DFT results

We ran r2SCAN on Sr2AuIn2 (space group C2/m) and found that its elastic modulus c<sub>44</sub> is 23.4 GPa, its elastic modulus c<sub>55</sub> is 15.3 GPa, its elastic modulus c<sub>66</sub> is 14.5 GPa, its elastic modulus c<sub>15</sub> is -1.7 GPa, its elastic modulus c<sub>25</sub> is 7.2 GPa and its elastic modulus c<sub>35</sub> is -3.6 GPa. We ran r²SCAN+rVV10 shifted to the HSE06 gap on Gd<sub>2</sub>CI<sub>2</sub> (space group P-3m1) and found that its refractive index in the long-wavelength limit is 2.87, its optical permittivity ε<sub>opt</sub> is 8.22, its RI at 589 nm is 2.72, its zero-frequency electronic birefringence Δn(0) is 0.319, its birefringence value (Δn) at λ = 589 nm is 0.439 and its direct absorption edge (α = 1 μm⁻¹) is 1.31 eV. We ran r2SCAN on CaBa<sub>2</sub>TeO<sub>6</sub> (space group Fm-3m) and found that its per-atom electron population of the occupied Ba(5p) states is 5.9, its barium 5p band centre (filled states only, valence band top at zero) is -10.65 eV, its per-atom electron population of the occupied Te(5s) states is 0.6, its tellurium 5s band centre (filled states only, valence band top at zero) is -8.61 eV, its per-atom electron population of the occupied Te(5p) states is 1.2 and its tellurium 5p band centre (filled states only, valence band top at zero) is -4.73 eV. When TlIBr2 (space group R-3m) is calculated with r²SCAN+rVV10, the formation enthalpy is -0.43 eV atom⁻¹. We ran r²SCAN+rVV10 on LaBaNaBr<sub>6</sub> (space group P-31c) and found that its EFG V<sub>zz</sub> (Na) is -0.029 ×10²¹ V/m², its Na-site field-gradient asymmetry parameter is 0.00, its absolute value of the nuclear quadrupole coupling constant of sodium is 0.072 MHz, its highest nuclear quadrupole resonance frequency of sodium is 0.036 MHz, its EFG V<sub>zz</sub> (Ba) is 1.34 ×10²¹ V/m² and its Ba-site field-gradient asymmetry parameter is 0.00. We ran r²SCAN+U on Pu<sub>3</sub>NpRb<sub>4</sub>O<sub>12</sub> (space group I4/mmm) and found that its computed SOC-corrected band gap is 1.39 eV. When CsRbAu2O2 (space group Amm2) is calculated with r²SCAN+rVV10, the electron density-of-states effective mass is 1.5 m_e, the electron effective density of states (Nc) at 300 K is 4.8e+19 cm⁻³, the energy separation between the two lowest conduction bands is 0.65 eV, the effective mass of holes is 0.57 m_e, the hole DOS mass m<sub>dh</sub> is 2.7 m_e and the VB effective density of states at 300 K is 1.1e+20 cm⁻³. We ran r²SCAN+rVV10 on PaHo<sub>2</sub>K<sub>2</sub>S<sub>6</sub> (space group C2/m) and found that its electron density-of-states effective mass is 1.7 m_e, its electron effective density of states (Nc) at 300 K is 5.4e+19 cm⁻³, its energy offset of the next same-spin conduction band is 0.06 eV, its ΔE from CBM to opposite-spin CBM is 0.11 eV, its effective mass of holes is 48 m_e and its hole DOS mass m<sub>dh</sub> is 11 m_e. When Ca2NiPd2 (space group Immm) is calculated with r2SCAN, the mean Ca Bader volume is 14.1 Å^3, the mean Ni Bader volume is 20.5 Å^3 and the mean Pd Bader volume is 25.7 Å^3. When C15H14INO (space group P21) is calculated with r²SCAN+rVV10, the formation enthalpy is -0.07 eV atom⁻¹. We ran r2SCAN on SrSbTeO<sub>6</sub> (space group P-31c) and found that its hydrostatic pressure coefficient of the energy gap is 7.0 meV/GPa, its computed change in band gap per unit volumetric strain is -0.57 eV, its computed logarithmic volume derivative of the minimum direct bandgap is -0.39 eV, its normalized volume derivative of the magnetic moment, (V/M)(dM/dV) is -0.22 and its B is 81.3 GPa. We ran r²SCAN+rVV10 on YIn3Se4 (space group R-3m) and found that its convex hull distance ΔE<sub>hull</sub> is 69 meV/atom, its cohesive energy is 3.91 eV atom⁻¹ and its ρ is 5.76 g/cc. We ran r2SCAN on MnMoV<sub>2</sub>B<sub>4</sub> (space group Pmm2) and found that its electronic density of states at the Fermi level N(E<sub>F</sub>) is 0.33 per eV per atom. We ran r2SCAN on MgHf2Zn2 (space group P4/mbm) and found that its real part of the relative permittivity at 633 nm is -3.9 and its imaginary part of the dielectric constant at a wavelength of 633 nm is 24. We ran r²SCAN+U shifted to the HSE06 gap on K2TlUBr6 (space group C2/m) and found that its direct absorption edge (α = 1 μm⁻¹) is 3.01 eV, its computed absorption threshold measured from the band-gap energy is 0.11 eV, its direct absorption edge (α = 10 μm⁻¹) is 3.51 eV, its α at 589 nm (direct transitions only) is 0.00 per μm and its maximum theoretical PV efficiency for a 0.5-micrometer-thick absorber (direct absorption only) is 4.4 %. We ran r2SCAN on GaMgLa<sub>2</sub>S<sub>5</sub> (space group Cmc2<sub>1</sub>) and found that its atomic volume is 21.9 Å3/atom.